Computed values

| Crystal | Space group | Case | Method | Calculated band gap [eV] |
|---|---|---|---|---|
| Zn4O3S | I-42m, tetragonal | under 12 GPa | DD-r2SCANH | 3.20 |